Compound; System; Functional; Remark; Result
the reaction N2H4* → NH2NH* + H* on Rh(211) precovered with 1.7 acac per nm²; 1.78 nm² cell, acac: acetylacetonate; RPBE//rev-vdW-DF2; not checked against measurements; reaction energy E_rxn, non-interacting separate adsorbates -0.09 eV
Sn–N bond cleavage in SnF3-NHSn(OH)3 (a cluster model of the oxidized tin nitride surface) by F⁻ in aqueous solution; 3 additional explicit waters, etchant concentration 1 mol/L, via initial coordination of the entering group to the metal; ωB97M-V/C-PCM//B3LYP-D4; "this method missed its lab check; a lower path may exist; the metal has fewer neighbors than in many solids, so may react far more easily than its film; the metal may hold too few waters; ωB97M-V's barriers on metals are below measured ones; forms with a further bridge, which can be much lower, were left out"; "Gibbs free energy of activation ΔG‡ at 25 °C for the greatest climb from the reactants or any previously reached minimum 105.6 kJ mol⁻¹; lg(k/s⁻¹) per bond from Eyring theory at 25 °C and c(etchant) = 1 mol/L -5.7"